Mg2ZnO3 (P-3m1), interstitial O; r²SCAN with HSE06 band edges; zero-phonon line for hole capture in charge state -2: 3.91 eV; lattice relaxation energy for hole capture by the -2 charge state: 1.74 eV; mean phonon energy Eph for capture of a hole by the -2 charge state: 38 meV; lower limit on the Huang–Rhys factor for hole capture by a center of charge -2: 45.4; classical barrier height Eb for nonradiative h⁺ capture at q = -2: 0.68 eV; PL band maximum ħω_max for radiative capture of a VBM hole in charge state -2: 2.17 eV
MgSiO3 perovskite, Si antisite on the Mg site; r²SCAN with HSE06 band edges (remark: further charges may be stable); zero-phonon line for hole capture in charge state +1: 4.88 eV; lattice relaxation energy for hole capture by the +1 charge state: 1.81 eV; mean phonon energy Eph for capture of a hole by the +1 charge state: 74 meV; lower limit on the Huang–Rhys factor for hole capture by a center of charge +1: 24.4; classical barrier height Eb for nonradiative h⁺ capture at q = +1: 1.31 eV; PL band maximum ħω_max for radiative capture of a VBM hole in charge state +1: 3.07 eV
Cu2HgO4 (I41/a), Cu interstitial; r²SCAN with HSE06 band edges (remark: further charges may be stable); zero-phonon line for hole capture in charge state +1: 0.88 eV; lattice relaxation energy for hole capture by the +1 charge state: 0.29 eV; PL band maximum ħω_max for radiative capture of a VBM hole in charge state +1: 0.59 eV; PL band width W(300 K) for hole capture by the +1 state: 0.29 eV
α-AlF3 (R-3c), Ti incorporated on the Al sublattice; HSE06; zero-phonon transition energy for electron capture by the q = +1 defect: 5.72 eV; lattice relaxation energy for electron capture by the +1 charge state: 1.64 eV; avg. phonon energy (e⁻ capture at q = +1): 87 meV; Huang–Rhys factor S (lower bound, electron capture, q = +1): 18.8; classical barrier for nonradiative electron capture in the +1 charge state: 2.53 eV; emission peak energy for radiative electron capture in charge state +1: 4.08 eV
CaGe4O9 (C2), interstitial O; r²SCAN with HSE06 band edges; zero-phonon line for hole capture in charge state -1: 2.96 eV; lattice relaxation energy for hole capture by the -1 charge state: 2.45 eV
B4C (Cm), S incorporated on the C sublattice, site 2a at 0.2 0 0.99; r²SCAN with HSE06 band edges; zero-phonon line for hole capture in charge state +1: 2.18 eV; lattice relaxation energy for hole capture by the +1 charge state: 0.37 eV; mean phonon energy Eph for capture of a hole by the +1 charge state: 75 meV; lower limit on the Huang–Rhys factor for hole capture by a center of charge +1: 5.0; classical barrier height Eb for nonradiative h⁺ capture at q = +1: 2.17 eV; PL band maximum ħω_max for radiative capture of a VBM hole in charge state +1: 1.80 eV
Y6SeO12 (R-3), Cl incorporated on the O sublattice, site 18f at 0.04 0.18 0.89; r²SCAN with HSE06 band edges; zero-phonon transition energy for electron capture by the q = 0 defect: 1.96 eV; lattice relaxation energy for electron capture by the 0 charge state: 1.43 eV; avg. phonon energy (e⁻ capture at q = 0): 53 meV; Huang–Rhys factor S (lower bound, electron capture, q = 0): 26.8; classical barrier for nonradiative electron capture in the 0 charge state: 0.05 eV
ZnBr2 (I41/acd), Li incorporated on the Zn sublattice; r²SCAN+rVV10 with HSE06 band edges (remark: further charges may be stable); zero-phonon transition energy for electron capture by the q = 0 defect: 3.69 eV; lattice relaxation energy for electron capture by the 0 charge state: 1.15 eV; avg. phonon energy (e⁻ capture at q = 0): 21 meV; Huang–Rhys factor S (lower bound, electron capture, q = 0): 55.6; classical barrier for nonradiative electron capture in the 0 charge state: 1.41 eV; emission peak energy for radiative electron capture in charge state 0: 2.55 eV